Computed values

With r²SCAN, we obtain for IrNi2Co7 (space group C2/m, #12) a size of the spin moment per cobalt atom with spin-orbit interaction included of 2.00 μ_B, a size of the spin moment per nickel atom with spin-orbit interaction included of 0.78 μ_B, a size of the spin moment per iridium atom with spin-orbit interaction included of 0.66 μ_B and a spin contribution to the total magnetic moment with SOC of 15.23 μB per formula unit.